Computed values

At the CCSD(T) with measured sublimation enthalpies level, the reaction Ir(hfac)(CO)2(g) + 5/2 O2(g) → Ir(s) + 5/2 CF2O(g) + 2 CO2(g) + 5/2 CO(g) + HF(g) (hfac: hexafluoroacetylacetonate) shows a ΔH$_{rxn}$(298 K) of -9.85 eV.
At the optB88-vdW//rev-vdW-DF2 level, the reaction Hf(NH2)(Cp)* → Hf(NH2)* + (Cp)* on Hf/N-terminated HfN(100) (remark: the same calculation in rev-vdW-DF2 missed its lab check; the saddle has no imaginary mode on a rigid slab; close to its periodic image, so may depend on the cell's size; DFT didn't follow the whole path) shows a barrier height from the adsorbed reactant to the transition state of 1.68 eV.
At the r²SCAN level, an O atom (bonded to 3 In and 1 Ga at 1.86 to 2.39 Å) in amorphous In-Ga-Zn-O (In:Ga:Zn = 5:1:3) (pristine structure from quench run 6) (remark: such values missed their lab check; a learned potential made the glass) shows a nuclear quadrupole coupling constant C_Q of ¹⁷O of 4.52 MHz and a quadrupolar asymmetry of 0.66.
At the HSE06 level, Ir on Si's site in beta-Si3N4 [P63/m] (charge -1, spin 1, about Cs symmetry, nucleus: Ir with 5 N at 1.94 to 2.51 Å, part of the defect and with the most spin) (remark: transition-metal guests' couplings missed their lab check; the ground state is unsure; much of the isotropic part may be the PAW potential's error; the PAW potential made test molecules' isotropic parts too large; the orbital term is left out, and may be large; the isotropic part lacks core polarization; in a test radical the isotropic part was over 25% off the all-electron value) shows an iridium-193 hyperfine tensor eigenvalue closest to zero of -40.4 MHz, an iridium-193 hyperfine tensor eigenvalue with the second-largest absolute value of -42.2 MHz and an iridium-193 hyperfine tensor eigenvalue with the largest absolute value of -109 MHz.
According to r2SCAN+rVV10, monolayer H-MoTe$_{2}$ on a polar α-In$_{2}$Se$_{3}$-type Ga$_{2}$Te$_{3}$ monolayer (2×2 on √3×√3 cells, rotated by 30°, the polar layer strained to fit, as the polar layer's dipole switches from away from H-MoTe2 to toward it) (remark: not checked against measurements) has an energy change ΔE of 1.26 meV/Å^2, an electrostatic potential step change, top minus bottom vacuum of 1.615 V, a change in the valence band offset (H-MoTe2's edge minus the polar layer's) of -0.746 eV, a change in the conduction band offset (H-MoTe2's edge minus the polar layer's) of -0.772 eV and a change in the mean electrostatic potential at H-MoTe2's atoms relative to the polar layer's of 0.741 V.
At the PBEsol on r2SCAN geometries level, Ru migration by the vacancy mechanism in NbAl3 [I4/mmm] (starting from Ru on Al's site and a vacancy of Al, whose lowest pair has Ru moved to Nb's site) (remark: the same calculation in r2SCAN missed its lab check) shows an activation energy for diffusion with a frozen-in vacancy concentration of 1.15 eV.
At the r²SCAN level, an O atom (bonded to 1 In, 2 Ga and 1 Zn; 2.93 Å from the defect) at an O vacancy with one H 2.1 Å away (charge -1; as H on metal; the missing O was bonded to 2 Ga and 1 Zn; the metals nearest to the vacant site are Ga at 1.6 Å, Zn at 1.9 Å, Ga at 1.9 Å, Ga at 2.7 Å and Zn at 3.4 Å) in amorphous In-Ga-Zn-O (In:Ga:Zn = 2:1:1) (remark: such values missed their lab check; a learned potential made the glass; it may ionize in a larger cell; metals trap two of the electrons, and in HSE06 such forms are almost never as stable as charge +1) shows a nuclear quadrupole coupling constant C_Q of ¹⁷O of 2.03 MHz and a quadrupolar asymmetry of 0.84.
According to ωB97X-D3(BJ), gaseous CrCp(CO)2(NO)⁻ (doublet, anion of: dicarbonyl(cyclopentadienyl)(nitrosyl)chromium) has a ∠(Cp_cent–Cr–N) of 122 °.
At the r2SCAN ΔSCF on r2SCAN+rVV10 geometries level, an S atom (in Cl2S, which has no bond to the surface; bonded to 2 Cl) of reacted SOCl2 (split into Cl2S (with no bond to the surface) and O (on Si)) on Si(100)-(2×1), with one Cl on each dimer atom (coverage 0.85 per nm²) (remark: not checked against measurements; other products may be lower; less sure, as electrons probably drifted into a level that the hole pulls down) shows a S 2p3/2 core-level shift relative to S bonded to O and 2 Cl in gas-phase SOCl$_{2}$ of -4.14 eV and a final-state relaxation contribution to the S 2p3/2 core-level binding-energy shift vs. gaseous SOCl$_{2}$ (S bonded to O and 2 Cl) of -1.50 eV.
At the HSE06 on r2SCAN geometries level, the 24 In atoms in In-Ga-O in the amorphous phase (In:Ga at. ratio 1:2) (pristine structure from quench run 3) (remark: such values missed their lab check, which had only other elements; a learned potential made the glass) shows a site-averaged absolute value of C_Q for ¹¹⁵In (all In sites) of 236 MHz, an average magnitude of C_Q(¹¹⁵In) for the 9 In atoms bonded to 5 O of 236 MHz and an average magnitude of C_Q(¹¹⁵In) for the 14 In atoms bonded to 6 O of 245 MHz.
According to rev-vdW-DF2, gaseous Lu(iPr-guan)3 (from the crystal with space group P$\bar{1}$, Z = 2 per primitive cell, hypothetical packing taken from the Er analogue) has a molecular dipole moment of 0.02 D, a lowest harmonic vibrational frequency of 33 cm⁻¹ and an average Lu–N bond length of 2.317 angstrom.
At the rev-vdW-DF2 level, an ordered monolayer of the alcohol C18H38O (R-OH → RO* + ½ H2, R = octadecyl) on clean Al(111) single-crystal surface (grafting density 4.15 molecules/nm², 2 per simulation cell) shows a number of gauche torsions along the tails, N$_{g}$ of 0 per cell, an average number of bonds formed with the substrate of 1.5 per molecule and a mean d(O_mol–Al_surf) of 1.87 angstrom.
According to LAK on r2SCAN geometries, an O atom (bonded to 1 Ga and 3 Zn; 3.56 Å from the defect) at an O vacancy with one H 4.0 Å away (charge -1; as H on metal; the missing O was bonded to 1 Ga and 2 Zn; the metals nearest to the vacant site are Zn at 1.4 Å, Zn at 1.7 Å, Ga at 2.1 Å, Ga at 3.1 Å and Zn at 3.2 Å) in Ga-Zn-O in the amorphous phase (Ga:Zn at. ratio 1:2) (remark: such values missed their lab check; a learned potential made the glass; metals trap two of the electrons, and in HSE06 such forms are almost never as stable as charge +1) has a nuclear quadrupole coupling constant C_Q of ¹⁷O of 2.80 MHz.
According to HSE06, V_Si near the interface of SiO$_{2}$ on strain-relaxed Si$_{0.75}$Ge$_{0.25}$(001) (depth in Si$_{0.75}$Ge$_{0.25}$ = 7.9 Å relative to interface 1, first-shell neighbours 1×Ge, 3×Si) (remark: one site in one model) has a total spin moment in charge state 0 of 0.00 Bohr magnetons and a shortest Si–Ge separation across the vacancy, charge state 0 of 2.84 angstrom.
According to binary-encounter-Bethe (BEB) theory on G0W0 levels//ωB97X-D3(BJ), gaseous ZrH(iPr)3 (name: hydridotriisopropylzirconium) (remark: not checked against measurements) has a total electron-impact ionization cross section at 8 eV of 0.000621 Å², a total electron-impact ionization cross section at 10 eV of 1.30 Å², a total electron-impact ionization cross section at 12 eV of 2.94 Å², a total electron-impact ionization cross section at 15 eV of 6.76 Å², a total electron-impact ionization cross section at 20 eV of 14.6 Å² and a total electron-impact ionization cross section at 30 eV of 25.3 Å².
At the r2SCAN-D4//ωB97X-D3(BJ) level, the exchange reaction ReCl$_{5}$(g) + SiH$_{2}$Cl$_{2}$(g) → ReHCl$_{4}$(g) + SiHCl$_{3}$(g) (remark: not checked against measurements; strong spin-orbit coupling is left out) shows a ΔH‡(298 K) relative to separated reactants on the triplet surface of 53.7 kJ/mol.